DFT results

* otherwise H-saturated Ge(110), reaction SnH4(g) → SnH3* + H* (dissociative adsorption) at two bonded surface atoms (bare Ge and bare Ge), 1.36 nm² slab cell: rev-vdW-DF2//r²SCAN+rVV10 (remark: r2SCAN+rVV10 missed its lab check on barriers) barrier height referenced to the adsorbed state 0.44 eV, transition state energy with respect to the isolated reactants 0.07 eV, activation energy for the back reaction 1.64 eV, overall reaction barrier, maximum energy rise from any state to a subsequent state 0.44 eV
* N_O in a-InGaZnO4 (cooling rate 270 K/ps), average over sites: HISS (remark: a learned potential made the glass; not checked against measurements, and a related check on crystals missed; a single hole may be bound too weakly) donor level (0/+1) below Ec 1.35 eV, acceptor level (−1/0) below Ec 1.23 eV, donor level (0/+1) above Ev 2.01 eV, acceptor level (−1/0) above Ev 2.12 eV
* amorphous HfO2, reaction Hf-O + CH3OH → Hf-OCH3 + H-O of one molecule with one Hf-O bond, at one 2.2 Å bond picked as typical, with the attacked Hf bonded to 8 O, and the leaving O to 3 Hf at angles of 103° and 144° to the bond: PBE0-D3(BJ) on r²SCAN+rVV10 geometries (remark: barely checked against measurements; a learned potential made the glass; other bonds change too; probably about 0.2 eV too low, to judge by coupled cluster on molecules; the search is unsure in glasses with a metal; includes the molecule's move from another atom, where it may react more easily; the attacked bond doesn't fully break) Ea (from the molecule's lowest state next to the bond) 2.10 eV
* gas-phase reaction SbFCl2 → SbCl2 + F: ωB97M-V//PBE0-D3(BJ) BDE_298 449.4 kJ mol⁻¹, G(products) − G(reactants) at 298 K and 1 bar 410 kJ mol⁻¹, G(products) − G(reactants) at 500 K and 1 bar 383 kJ mol⁻¹, G(products) − G(reactants) at 700 K and 1 bar 356 kJ mol⁻¹
* freestanding (001)-oriented monoclinic ZrO2 (P21/c) thin film with a thickness of 6 cation layers, double-sided HF adsorption, 1 per side per 27 Å² cell: one-shot HSE06 on r²SCAN+rVV10 orbitals and geometries (remark: not checked against measurements; sensitive to the arrangement of H; the k-mesh can miss a band edge) ionization energy averaged over both surfaces 8.60 eV, mean electron affinity of the two faces 3.14 eV, computed electronic band gap (counting any surface states) 5.46 eV
* orthorhombic (Pca2_1) ZrO2(001) ferroelectric capacitor with Ta-terminated TaN(111) electrodes at zero bias, 8 cation layers, rock-salt TaN strained to match the film, abrupt interfaces, single domain, polarization referenced to cubic fluorite: r²SCAN+rVV10 (remark: not checked against measurements; an electrode reconstructed) ratio of the out-of-plane polarization in the middle of the film to that of the bulk 114 %
* gaseous CCl2Br2, name: dibromodichloromethane: B2GP-PLYP-D3(BJ)//ωB97X-D3(BJ) (remark: not checked against measurements; spin-contaminated) anion vertical detachment energy 3.06 eV
* cubic diamond (C), substitutional erbium: HSE dNN(Er–C) at q = +2 1.90 Å, off-center displacement of Er (charge state +2) 0.41 Å, dNN(Er–C) at q = +1 1.88 Å, off-center displacement of Er (charge state +1) 0.44 Å, dNN(Er–C) at q = 0 1.92 Å, off-center displacement of Er (charge state 0) 0.31 Å
* amorphous Al2SiO5, one H2 molecule, at one cell's bottleneck, in a ring of 4 Al, 4 Si and 8 O atoms, centred 1.62 Å from the nearest atom of the undisturbed glass, closest contact H to O 1.94 Å: transition-state theory on r²SCAN+rVV10 (remark: not checked against measurements; a learned potential made the glass; uncertain by an order of magnitude or more; a real film may be far more permeable) decimal logarithm of the permeability P (mol m⁻¹ s⁻¹ Pa⁻¹) of that simulation cell in the dilute-gas limit at 25 °C -37.0, decimal logarithm of the permeability P (mol m⁻¹ s⁻¹ Pa⁻¹) of that simulation cell in the dilute-gas limit at 200 °C -28.3, decimal logarithm of the permeability P (mol m⁻¹ s⁻¹ Pa⁻¹) of that simulation cell in the dilute-gas limit at 400 °C -23.8, decimal logarithm of the permeability P (mol m⁻¹ s⁻¹ Pa⁻¹) of that simulation cell in the dilute-gas limit at 900 °C -19.3
* adlayer of CH on the Si-terminated (110) surface of Mo5Si3, simulation cell of 1.01 nm² in the surface plane: RPBE//rev-vdW-DF2 (remark: not checked against measurements) average formation energy per adsorbate with respect to CH4 and H2 gases, 1.0 adsorbates/nm² 1.32 eV, average formation energy per adsorbate with respect to CH4 and H2 gases, 4.0 adsorbates/nm² 1.32 eV, average formation energy per adsorbate with respect to CH4 and H2 gases, 6.0 adsorbates/nm² 1.36 eV, average formation energy per adsorbate with respect to CH4 and H2 gases, 8.0 adsorbates/nm² 1.54 eV
* aqueous-phase deprotonation [Ga(H2O)6]³⁺ → [Ga(OH)(H2O)5]²⁺ + H⁺: ωB97M-V/C-PCM//B3LYP-D4 with no outer waters and a literature proton hydration energy (remark: the same calculation in ωB97M-V/SMD missed its lab check) dissociation constant (pKa, 25 °C) -11.5
* a free-standing (101) film of 5 cation layers cut from rutile (P42/mnm) TiO2, bare: r²SCAN+rVV10 (remark: not checked against measurements) effective CN in cation plane 1, numbered from the surface inward and averaged over both faces 4.35, effective CN in cation plane 2, numbered from the surface inward and averaged over both faces 5.9, effective CN in cation plane 3, numbered from the surface inward and averaged over both faces 5.8
* amorphous oxide with a metal composition of In:Ga:Zn = 2:2:1, Ga atom (bonded to 4 O at 1.81 to 1.90 Å) (the lower in coupling of 2 such), pristine, quenched model 1: r²SCAN with semicore states (remark: such values missed their lab check; a learned potential made the glass) nuclear quadrupole coupling constant C_Q of ⁷¹Ga -17.7 MHz
* an adlayer of OH on N/Ti-terminated TiN(100), 1.07 nm² cell: RPBE//rev-vdW-DF2 (remark: not checked against measurements) average formation energy per adsorbate with respect to H2O and H2 gases, 12.1 adsorbates/nm² -0.45 eV
* vapor-phase SiH2 insertion into a bond of WOCl4 producing WO(SiH2Cl)Cl3: collision theory for hard spheres 5 Å across (remark: not checked against measurements; no saddle was found, and the real rate may be far lower; may be far slower at low pressure) upper bound on log10 k_HPL at 100 °C (k in cm³/molecule/s) -9.4, upper bound on log10 k_HPL at 200 °C (k in cm³/molecule/s) -9.3, upper bound on log10 k_HPL at 300 °C (k in cm³/molecule/s) -9.3, upper bound on log10 k_HPL at 400 °C (k in cm³/molecule/s) -9.2
* TiN(001)/a-ZrO2/TiN(001) MIM structure, mean line of the regular N atoms inside the electrode in a stack: PBEsol on r²SCAN geometries (remark: one small model of the interface; the stack has a lower, rebuilt form) spread (standard deviation) of initial-state 1s core-level shifts among nitrogen atoms 0.03 eV
* O_i in a-In-Ga-Zn-O (In:Ga:Zn = 2:1:1), at a site where it rests at charge 0 as a peroxide ion, with O bonded to Zn at 2.09 Å, Zn at 2.13 Å, In at 2.36 Å, and O bonded to Ga at 1.95 Å, Zn at 2.08 Å, In at 2.36 Å: HSE06 (relaxed in HSE06) (remark: a learned potential made the glass; not checked against measurements, and a related check on crystals missed; one site in one model; includes a lasting rearrangement of the glass) transition level (−2/0) above Ev 1.44 eV
* fourth intermediate in the aqueous cleavage of the Si-N bond of Si(NH2)2F-NHSiH3 (a cluster model of silicon nitride) by HF2⁻, 4 further explicit waters, etchant at 1 mol/L, associative path; at this point: adduct: ωB97M-V/SMD//B3LYP-D4 Wiberg index of the scissile Si–N bond to the leaving group 0.43, IAO charge on the central Si atom 1.88 e, IAO atomic charge on the departing N atom -0.95 e
* (101) surface of α-cristobalite SiO2 bearing 2.4 trimethylsiloxy and 2.4 OH groups per square nanometer, C atom (in C2HF3O2; bonded to 2 O and C, and to C of the surface) of reacted CF3COOH (turned into C3H4F3O2 (with CH3 from the slab, on Si)), coverage 0.61 × 10¹⁴ cm⁻²: PBEsol ΔSCF on r²SCAN+rVV10 geometries (remark: its lab check passed, but had no case like this; one of several forms of this termination; other products may be lower) EB(C 1s) (adsorbate-free surface E_vac = 0, calibrated to one experimental line) 293.53 eV
* 6-atom Rh cluster on bare β-Mo2N(001), lowest-energy structure found, unreacted with the surface: GGA-PBEsol (remark: the same calculation in r2SCAN+rVV10 missed its lab check; the flat form isn't level) energy gain per atom on clustering of isolated adatoms (positive if clustering is favourable) 0.04 eV, E_(N−1) + E1 − EN (adsorbed clusters and isolated adatom) -0.21 eV, formation energy per atom relative to the bulk metal 0.63 eV, average binding energy per atom of the supported cluster, free-atom reference (positive = bound) 6.05 eV
* Si dangling bond back-bonded to three Si atoms near the nitrided SiO2/Si(001) interface, Si side of interface 1, d = 1.4 Å: r²SCAN (remark: one site in one model; the same calculation in HSE06 failed its lab check) trap energy ET − EV for the 0/-1 transition, referenced to the Si valence band 0.56 eV
* reaction TiBr* → Ti* + Br* on Si-terminated TiSi(210) (axes b < c < a): harmonic transition-state theory on RPBE//rev-vdW-DF2 base-10 logarithm of the forward reaction rate constant in s⁻¹ at 200 °C -0.1, base-10 logarithm of the forward reaction rate constant in s⁻¹ at 300 °C 2.1, base-10 logarithm of the forward reaction rate constant in s⁻¹ at 400 °C 3.6, log10 kb (s⁻¹ per site, unit coverages) at 300 °C 11.2
* one Cu atom on free-standing monolayer InSe with one Se vacancy in the upper face: RPBE on r²SCAN+rVV10 geometries (remark: not checked against measurements; leaving the opening costs more) energy barrier for passing through the monolayer from its lowest-energy site 1.00 eV
* Mo(110) (clean surface), reaction Mo(NtBu)2(NMe2)2 → Mo(NtBu)2(NMe2)* + NMe2* (Mo(NtBu)2(NMe2)2 = bis(tert-butylimido)bis(dimethylamido)molybdenum) at a full inhibitor layer of bis(dimethylamino)dimethylsilane (bound by SiMe2(NMe2)2 → SiC6H17N2* + ½ H2; 2.0 per nm²), lateral cell area: 1.54 nm²: optB88-vdW//r²SCAN+rVV10 (remark: not checked against measurements; a product has no bond to the surface, and might desorb; the inhibitors move aside, over an unknown barrier) adsorbed-product state energy with respect to the isolated reactants -0.38 eV